Calculated properties

Formula	Functional	Remark	Reaction energy without zero-point or thermal corrections [eV]	Thermodynamic driving force as ΔG of reaction at 200 °C, each gas at 1 bar [eV]	Thermodynamic driving force as ΔG of reaction at 300 °C, each gas at 1 bar [eV]	Thermodynamic driving force as ΔG of reaction at 400 °C, each gas at 1 bar [eV]
reaction RhF6(g) + 3 H2O(g) → Rh(s) + 3/2 O2(g) + 6 HF(g)	r²SCAN+rVV10//rev-vdW-DF2	this method missed its lab check, putting depositions too far uphill	0.15	-2.36	-2.84	-3.32
the reaction 8 Al(CH3CH(CH2)CH3)3(g) + Ta(CH3)3Cl2(g) → Al3Ta(s) + 3 Al(CH3CH(CH2)CH3)2(CH3)(g) + 2 Al(CH3CH(CH2)CH3)2Cl(g) + 14 CH3C(CH2)CH3(g) + 7 H2(g)	r²SCAN+rVV10//rev-vdW-DF2	this method missed its lab check, putting depositions too far uphill	8.42	-5.80	-8.33	-10.88